DFT results

## monoclinic Ti2VO5 (space group #15), element: V
PBEsol+U+V results
average U value from linear response theory: 6.88 eV
average metal–ligand intersite Hubbard V from linear response: 1.23 eV
d-projected weight at the valence-band maximum (VBM) within PBEsol+U+V: 74 %